Simulation summary

compound  space group  method  mean linear thermal expansion coefficient at 300 K (full QHA, PBEsol) [ppm/°C]  fraction of the positive thermal expansion canceled by negative-Grüneisen modes at 300 K (PBEsol) [%]  (∂T/∂P)_S at 300 K from PBEsol [K/GPa]
Hg₃Tl₇  P6₃mc  DFT-PBEsol  33.3  12  15.1